Computed values

compound & system & functional & remark & ideal coercive field from the steepest point of the switching energy profile, forward [MV/cm] & E$_{c}$,int from the path's maximum slope, backward direction [MV/cm] \\
\hline
ZrO$_{2}$ (polar orthorhombic, No. 29) doped with Y and V on 9.38% and 9.38% of the cation sites respectively & stress-free, one Zr$_{26}$Y$_{3}$V$_{3}$O$_{64}$ SQS, homogeneous ferroelectric reversal, oxygen shifting across the cation planes via the Pbcm phase & r²SCAN & the same calculation in r2SCAN+rVV10 missed its lab check; the polar phase is strongly distorted; real films switch at far lower fields & 14.0 & 10.0 \\